DFT results

According to transition-state theory on rev-vdW-DF2//r²SCAN+rVV10, the reaction O-[C3H9Si]* + MoO2Br2 → O-MoOBr2(O[C3H9Si])* at a full inhibitor layer of (dimethylamino)trimethylsilane (bound by SiMe3(NMe2) + H* → SiC3H9* + C2H7N; 2.8 per nm²) on amorphous SiO2 with 4.1 OH per nm² (1.45 nm² cell, gas at 10 Pa) (remark: not checked against measurements; one patch of a glass that a learned potential made; the product can fall back, so it assumes a further step that takes 1 s; the slab has a lower form; with estimated vibrations) has a log10 of the net rate per site in s⁻¹, ignoring competing reactions (250 °C) of -14.3, a log10 of the net rate per site in s⁻¹, ignoring competing reactions (400 °C) of -13.7 and a log10 of the net rate per site in s⁻¹, ignoring competing reactions (550 °C) of -13.8.